We ran r2SCAN+rVV10 on single magnesium atom on free-standing graphene with a four-atom vacancy centred on one C with its three neighbours, its 6 edge atoms each bonded to one H (relaxed adsorption geometry) and found that its q_Bader(Mg) is 0.92 e, its Hirshfeld magnetic moment of Mg is 0.79 μ_B, its total magnetic moment is 2 μ_B and its minimum Mg–C distance is 2.38 Å. We ran r2SCAN on a nearest-neighbor Mg_Si–H_i pair in 4H-carborundum (4H polytype, charge -1, on the Si site with 4 C at 1.88 to 1.89 Å, atom: Mg with 1 H at 1.73 Å and 4 C at 2.00 to 2.55 Å, part of the defect) and found that its net Bader charge on Mg in the ground state is 1.56 e.